Computed values

We ran DFT (r2SCAN) on a (100) slab of CaNi₃Sb₂ in C2/m (d_slab = 14.2 Å) and found that its surface energy per unit area is 1.07 J/m^2. When a (100) slab of iridium monoboride (IrB) in Cmcm (d_slab = 6.0 Å) is calculated with MACE-MPA-0 (machine-learned potential), the surface energy per unit area is 2.25 J/m^2. When a (010) slab of InAuZrTe₃ in Cmcm (d_slab = 22.4 Å) is calculated with DFT (r2SCAN), the surface energy per unit area is 0.10 J/m^2. We ran SG4 on a (001) slab of Ta₂WMo₈ in C2/m (d_slab = 20.5 Å) (remark: doubtful: it includes the strain energy of another functional's geometry) and found that its surface energy per unit area is 3.69 J/m^2.